Simulation summary

[r2SCAN+rVV10] hydroxylated wurtzite ZnO(0001), with 5.6 bridging OH per nm², reaction O-H* + Zn(acac)2 → O-Zn(acac)* + Hacac (first ligand exchange), 1.08 nm² cell (remark: the polar slab has an unscreened field): zero-point correction to the reaction energy (from the separated reactants to the separated products) = 0.02 eV
[r2SCAN+rVV10] β-ZrF4(100), ligand transfer F* + HCOOH → HCOO* + HF, which hands HCOO to a top Zr atom (originally bonded to 6 F), 1.54 nm² cell (remark: the product has a lower form): zero-point correction to the reaction energy (from the separated reactants to the separated products) = -0.09 eV